Q: What does LAK give for HfZrO4 (hafnium zirconium oxide) (space group C2/c) (remark: doubtful: it includes the strain energy of another functional's geometry)?
A: The energy relative to the Pmmn order is -1.177 meV/atom.